Calculated properties

| formula | space group | system | theory | remark | result |
|---|---|---|---|---|---|
| calcium-doped tetragonal ZrO2 (space group P42/nmc) with Ca on 3.12% of its cation sites and compensating vacancies on 1.56% of its O sites | - | epitaxially strained to the (111) plane of the polar phase at -1% biaxial strain, in its own lowest-energy orientation, single Zr31CaO63 SQS | r2SCAN+rVV10 | - | density 5.999 g/cm³; effective polar phonon frequency 211 cm-1 |
| non-crystalline In–Ga–Zn oxide with [In]:[Ga]:[Zn] = 2:2:1 | - | O atom (of a hydroxyl; neighbours Ga at 1.83 Å (which has 4 O), In at 2.16 Å (6 O); H at 1.004 Å; 1.0 Å from the defect) at interstitial H (charge +1; as a hydroxyl; nearest metals Ga at 2.3 Å, Ga at 2.5 Å, Ga at 2.6 Å, In at 2.7 Å and In at 3.5 Å), broadening = 1 eV, energy calibrated to expt. ZnO peak | r2SCAN with a full core hole | such values missed their lab check; a learned potential made the glass; includes a lasting rearrangement of the glass | onset of the O K-edge absorption (where the cross-section reaches 0.25 Mb) 533.54 eV; centroid of the O K-edge absorption (over 528 to 548 eV) 539.52 eV; peak energy of the O K-edge absorption (1st of 3 peaks) 535.3 eV; peak energy of the O K-edge absorption (2nd of 3 peaks) 538.5 eV; peak energy of the O K-edge absorption (3rd of 3 peaks) 544.7 eV |
| aminated m-HfO2(001) with 3.8 bridging NH2 and 3.8 bridging OH per nm² | - | etch step *Hf + *OH + HF(g) + H2O(g) → *Hf-F + H2O(g) + H2O(g) (HF turning OH into H2O, with H2O as the proton's relay), 1.06 nm^2 surface supercell | HSE06-D3(BJ)//r2SCAN+rVV10 | not checked against measurements; a barrierless path may exist; other bonds change too; the surface is metastable, as it has a lower form | reverse barrier (from the adsorbed products) 0.90 eV; overall barrier (largest rise from any state to a later one, desorption included) 1.55 eV |
| magnesium–indium neutral-atom pair in isolation | - | screened-to-unscreened ratio of the internuclear potential, for the lowest state found | scalar-relativistic r2SCAN | not checked against measurements | screening function (1.1 Å apart) 0.00860; screening function (1.2 Å apart) 0.00616; screening function (1.3 Å apart) 0.00451; screening function (1.4 Å apart) 0.00335; screening function (1.5 Å apart) 0.00252; screening function (1.6 Å apart) 0.00191 |
| interface between two Si-terminated fluorite CoSi2(111) slabs with 3.3 interfacial F atoms per nm² | - | layers listed bottom to top, parallel close-packed rows, the two electrodes aligned | DFT-r2SCAN | an idealized interface | net Bader charge per area of the F -3.2 e/nm² |
| aqueous conversion of [Co(NH3)2(H2O)4]²⁺ (octahedral, quartet) to [Co(NH3)2(H2O)2]²⁺ (tetrahedral, quartet) | - | H₂O(l) used to balance the equation | LC-ωPBE-D3(BJ)/SMD//B3LYP-D4 with no outer waters | not checked against measurements | standard Gibbs energy change at 25 °C 7.8 kJ/mol |
| wurtzite AlN with Be on 4.17% of the cation sites and Hf on 4.17% of the cation sites | - | stress-free, one quasi-random Al44Be2Hf2N48 cell | r2SCAN+rVV10 | - | static permittivity perpendicular to c (at fixed strain) 8.19; static permittivity along c (at fixed strain) 9.84 |
| gas-phase ion-pair formation e⁻ + isoprene → CH3C(CH2)CHCH⁺ (rearranged) + H⁻ + e⁻ | - | parent molecule: 2-methyl-1,3-butadiene | ωB97M-V//ωB97X-D3(BJ) | not checked against measurements | thermochemical threshold energy at 0 K 10.67 eV |
| MoF4* dissociation to MoF3* + F* over the hexagonal MoSi2(10-11) surface with Si termination | - | - | harmonic transition-state theory on optB88-vdW//rev-vdW-DF2 | the same calculation in rev-vdW-DF2 missed its lab check on barriers; the surface itself rearranges | log10 of the forward rate constant in s⁻¹ (200 °C) 9.8; log10 of the forward rate constant in s⁻¹ (300 °C) 10.5; log10 of the forward rate constant in s⁻¹ (400 °C) 11.0 |
| N_O defect in amorphous InGaZnO4 | - | O site, original bond lengths Ga–O 1.85 Å, Zn–O 2.05 Å, In–O 2.16 and 2.55 Å | HISS | a learned potential made the glass; not checked against measurements, and a related check on crystals missed; a single hole may be bound too weakly; one site in one model | transition level below conduction band (+1/0) 1.47 eV; transition level below conduction band (0/-1) 1.04 eV; transition level above valence band (+1/0) 1.80 eV; transition level above valence band (0/-1) 2.23 eV |
| cyclo[C(CC)CHCHCCHCH]* → cyclo[C(CC)CCHCCHCH]* + H* on Ru(10-11) | - | - | harmonic transition-state theory on RPBE//rev-vdW-DF2 | - | log10 of the forward rate constant in s⁻¹ (200 °C) 5.7; log10 of the forward rate constant in s⁻¹ (300 °C) 7.0; log10 of the forward rate constant in s⁻¹ (400 °C) 8.0; log10 of the backward rate constant in s⁻¹ (300 °C, per site at unit coverages) 7.4 |
| B2 AlRh | Pm-3m, No. 221 | r2SCAN-relaxed structure | HSE06 + Boltzmann transport with a constant mean free path | the same calculation in r2SCAN missed its lab check; the mean Hall coefficient's sign depends on the scattering that is assumed | ordinary weak-field Hall coefficient at 295 K (negative if electron-like) -2.28 ×10⁻¹⁰ m³/C |